At the r²SCAN level, ZnNi5 in R32 shows a V/N of 10.9 A^3/atom.
At the r²SCAN level, KIrTe2 in R-3m (remark: doubtful: two programs disagree under PBEsol) shows a directional harmonic mean hole mass ⟨1/m_h*⟩⁻¹ of 1.238 m_0.
According to r²SCAN, HfTiO4 in P4/nmm has a V/N of 10.0 A^3/atom.
According to GFN1-xTB (tight binding), Pt5SSe8Te in P3m1 (ε_biax = +0.75% in the (0001) plane) has a calculated band gap of 0.00 eV.
According to r²SCAN, NbRuCoPt in Pmmm (ε_biax = +1.5% in the (001) plane) has a maximum first-shell bond length around niobium of 2.735 angstrom and a (001) out-of-plane strain of -1.215 %.
According to PBEsol+SOC, YPt4Ag in F-43m has a N(E) within ~0.2 eV of E_F of 0.686 states/eV per atom.
At the MACE-MPA-0 (machine-learned potential) level, MgPtAu6 in I4/mmm shows a wavenumber of the lowest-lying optical phonon at the Brillouin zone centre (negative if imaginary) of 50.95 cm^-1.
At the mBEEF level, MgScTi4Ni6 in I4/mmm (uniaxially strained by -0.8% along [110]) shows a N(E) within ~0.4 eV of E_F of 0.895 states/eV per atom.